Simulation summary

triclinic C8H12IN3 in P-1 was studied in r2SCAN+rVV10, where its n-type DOS effective mass equals 5.8 m_e, its conduction-band effective DOS at 300 K equals 3.5e+20 cm^-3, its CB1–CB2 separation equals 0.12 eV, its hole effective mass mh* equals 11 m_e, its valence band DOS mass equals 8.9 m_e and its effective density of states in the valence band at 300 K equals 6.7e+20 cm^-3.

tetragonal La2Pd4Ge3Bi in P-4m2 was studied in r²SCAN, where its interband ε2 at 3 eV equals 8.7 and its interband ε2 at 5 eV equals 8.3.

TiV5Sn2 in P-4m2 was studied in r²SCAN, where its electric field gradient Vzz at Ti equals -1.67 ×10²¹ V/m², its quadrupole asymmetry parameter for titanium equals 0.81, its absolute value of the nuclear quadrupole coupling constant of titanium equals 9.97 MHz, its maximum titanium nuclear quadrupole resonance (NQR) frequency equals 1.99 MHz, its electric field gradient Vzz at Sn equals -2.97 ×10²¹ V/m² and its quadrupole asymmetry parameter for tin equals 0.73.

The Mössbauer signal from 119Sn nuclei in ilmenite TiSnO3 was studied in r2SCAN+rVV10, where its δ(Sn) relative to CaSnO3 or SnO2 equals 2.88 mm/s, its ΔEQ(Sn) equals 1.71 mm/s, its electric field gradient Vzz at Sn equals -20.7 ×10²¹ V/m² and its quadrupole asymmetry parameter for tin equals 0.00.

Ta6V7 in R-3m was studied in r²SCAN, where its L* equals 82, its a* equals 0.00, its CIE 1976 b* coordinate equals 0.00 and its chroma (C*ab) equals 0.00.

Within r²SCAN, hexagonal intermetallic Ti3Ni2RhGa3 in P-62m is found to have an unscreened Drude ħω_p of 2.35 eV, a minimum unscreened ħω_p over polarizations of 1.34 eV, a first (lowest) plasmon energy of 14.69 eV, a solar energy absorption of an opaque layer of 46 %, a light transmittance τv of a 10 nm layer of 16 % and a width of the hyperbolic frequency range of 0.00 eV.

Within r2SCAN+rVV10, cubic MgHg3S4 (magnesium mercury sulfide) in P-43m is found to have an energy above the hull (EAH) of 54 meV/atom, a crystal binding energy relative to isolated atoms of 2.60 eV atom⁻¹, a ρ_calc of 6.32 g/cm^3 and an energy of formation including the spin-orbit interaction of -0.561 eV atom⁻¹.

Within r²SCAN, Y6Al7 in R-3m is found to have a Bader volume averaged over Y sites of 20.5 Å^3 and a Bader volume averaged over Al sites of 24.2 Å^3.

Within r2SCAN+U, monoclinic Na2NpO3 (sodium neptunium oxide) in C2/m is found to have a Np local moment of 2.62 Bohr magnetons.

Within r²SCAN, orthorhombic intermetallic Mg6AgGa5 in Cmmm is found to have a density of states at the Fermi energy of 0.31 per eV per atom.

Ca2La4Sb3O2 in I4/mmm was studied in r2SCAN+rVV10, where its 5d orbital population per La atom (occupied states) equals 2.0, its lanthanum 5d band centre (filled states only, Fermi level at zero) equals -2.77 eV, its 4f orbital population per La atom (occupied states) equals 0.2, its lanthanum 4f band centre (filled states only, Fermi level at zero) equals -2.76 eV, its 5s orbital population per Sb atom (occupied states) equals 1.6 and its antimony 5s band centre (filled states only, Fermi level at zero) equals -9.35 eV.

hexagonal Y3Mg3CuZnGa in P-6 was studied in r²SCAN, where its absolute value of the nuclear quadrupole coupling constant of zinc equals 3.80 MHz, its maximum zinc nuclear quadrupole resonance (NQR) frequency equals 1.14 MHz, its electric field gradient Vzz at Ga equals -7.36 ×10²¹ V/m², its quadrupole asymmetry parameter for gallium equals 0.00, its absolute value of the nuclear quadrupole coupling constant of gallium equals 30.4 MHz and its maximum gallium nuclear quadrupole resonance (NQR) frequency equals 15.2 MHz.